First-principles data

Q: What does r2SCAN with hybrid band edges give for the interface between amorphous Ti0.9B0.1O1.19N0.51 and GaN (remark: a learned potential made the glass; this method failed a lab check: barrier for electrons)?
A: The conduction-band offset ΔEc (Ti0.9B0.1O1.19N0.51 minus GaN) is 0.261 eV.

Q: What does r2SCAN with hybrid band edges give for the interface between amorphous Ga0.6Lu0.4O1.5 and 4H-SiC (remark: a learned potential made the glass)?
A: The valence-band offset ΔEv (barrier for holes from 4H-SiC into Ga0.6Lu0.4O1.5) is 2.205 eV.

Q: What does a dielectric-dependent hybrid + spin-orbit coupling give for the β-Al0.25Ga1.75O3/β-Al0.75In0.5Ga0.75O3 heterojunction, pseudomorphic on β-Al0.75In0.5Ga0.75O3(001)?
A: The Ec(β-Al0.75In0.5Ga0.75O3) - Ec(β-Al0.25Ga1.75O3) is -0.020 eV, the calculated bandgap of β-Al0.25Ga1.75O3 is 4.954 eV and the calculated bandgap of β-Al0.75In0.5Ga0.75O3 is 4.942 eV.

Q: What does HSE06 give for O interstitial at the NiSi2(110)/Si(110) interface (2D concentration of 1.59×10¹⁴ atoms per cm²) (remark: an idealized interface; the same calculation in r2SCAN failed its lab check)?
A: The n-type Schottky barrier height is 0.40 eV and the φB,p is 0.75 eV.

Q: What does r2SCAN+rVV10 give for AlGaN2(010)/NiSi(011) (remark: an idealized interface; this method failed its lab check)?
A: The inverse interfacial capacitance density in the static limit is 0.0 m²/F and the interface contribution to EOT (relaxed ions) is 0.0 Å.

Task: estimate the r2SCAN+rVV10 result for Fd-3m ZrMo2(110) on Pnma Ca2Ge(011) (remark: this method failed a lab check: work of separation).
Answer: work per unit area to separate the interface into two free surfaces 2.16 J/m2

Task: estimate the r2SCAN+rVV10 result for hexagonal La(0001)/BaAgP(10-10) (remark: this method failed a lab check: work of separation).
Answer: work per unit area to separate the interface into two free surfaces 1.35 J/m2

Task: estimate the r2SCAN result for ZrBi on SiGe(001).
Answer: interfacial energy γ 0.85 J/m2

Task: estimate the r2SCAN+rVV10 result for TaTe2(20-1)/Mo(100).
Answer: work per unit area to separate the interface into two free surfaces 2.24 J/m2, shortest interatomic distance across the interface 2.72 Å and contact potential difference Φ(TaTe2) − Φ(Mo) 1.03 eV

Q: What does r2SCAN+rVV10 give for tetragonal MoO2(001)/Ca4Sb2O(001) (remark: this method failed a lab check: work of separation)?
A: The work per unit area to separate the interface into two free surfaces is 1.69 J/m2.

Q: What does r2SCAN+rVV10 with HSE06 band edges give for AlPO4(0001) covered by Fe2O3(0001)?
A: The Ev(Fe2O3) - Ev(AlPO4) is 1.70 eV and the Ec(Fe2O3) - Ec(AlPO4) is -2.70 eV.

Q: What does HSE06 + spin-orbit coupling give for the Al0.3125Ga0.6875As0.125P0.875/GaAs0.125P0.875 heterojunction, pseudomorphic on GaP(001)?
A: The Ec(GaAs0.125P0.875) - Ec(Al0.3125Ga0.6875As0.125P0.875) is 0.180 eV, the Ev(Al0.3125Ga0.6875As0.125P0.875) - Ev(GaAs0.125P0.875) is -0.184 eV, the calculated bandgap of Al0.3125Ga0.6875As0.125P0.875 is 2.099 eV and the calculated bandgap of GaAs0.125P0.875 is 2.095 eV.